gaseous HfCl3(OSiH3) by PBE0-D3(BJ) -> Hf-Cl distance (centre to ligand) 2.319 Å, Hf-O distance (centre to ligand) 1.886 Å, intrinsic atomic orbital charge on the central Hf 1.35 e, Bader charge on the central Hf 2.50 e
the gas-phase reaction HfCp2Cl2 + Si(OH)2(OSiH3)2 → Hf(OSi(OH)(OSiH3)2)Cp2Cl + HCl, second reactant: a molecular model of a geminal silanol; surface modeled: silica by ωB97X-D3(BJ) -> Hf-Cl distance (reacting bond in the first reactant) 2.41 Å, Hf-Cl Mayer bond order (reacting bond in the first reactant) 1.03, Hirshfeld charge on the Hf in the first reactant 0.51 e, H-O distance (reacting bond in the second reactant) 0.96 Å, H-O Mayer bond order (reacting bond in the second reactant) 0.93